DFT results

r²SCAN+rVV10 run on Th₃Ni₃Sb₄ [I4̄3d] finished: shear modulus = 72 GPa, Young's modulus = 179 GPa
HSE06 run on Na₂Gd₂HfSi₃O₁₂ [Ibca] finished: calculated least direct gap = 5.41 eV
r2SCAN run on HfGaAlSi(111) [I4̄m2] finished: work function = 4.21 eV
r2SCAN run on MnCoC(111̄) [P2₁/c] finished: surface energy = 1.90 J/m²
HSE06 run on NaCaAlTeO6 [P21] finished: calculated band gap = 4.35 eV
r2SCAN run on SrAl₂ThO₆ [I4/mmm] finished: static dielectric constant = 26.4
r2SCAN run on HoCo₂P₂ [I4/mmm], Hᵢ center (remark: 4f moments left out) finished: binding energy of one added H atom = -0.93 eV, volume that one added H atom takes up = 3.4 Å³, change of the cell's net moment with one H atom added = 0.02 μB
r2SCAN run on tetragonal LiInO₂ finished: formation energy = -1.95 eV per atom
r2SCAN run on La2Ni7Al3 [P2/m], interstitial He finished: change of the cell's net moment with one He atom added = 0.00 μB
r²SCAN+rVV10 run on Ba₅Bi₂O₂ [Pnma] finished: magnetic moment = 0.00 μB per atom
r2SCAN run on Tc₆CoIr₃ [P2₁/m], neutral V_Co center finished: change of the net moment by a vacancy = 0.65 μB
HSE06 run on BaAl₂Se₄ [Cccm] finished: calculated band gap = 4.03 eV
optB86b-vdW run on BiSn₅Se₆ [P2₁/m] finished: calculated band gap = 0.00 eV
r2SCAN run on La₅Th₃Ge₆(100) [P1] finished: surface energy = 1.10 J/m²
r2SCAN run on La₃YSi₄O₁₃ [P1̄] finished: shear modulus = 47 GPa, Young's modulus = 122 GPa
r2SCAN run on defect chalcopyrite CdAl₂Se₄ finished: electronic permittivity by r2SCAN = 5.52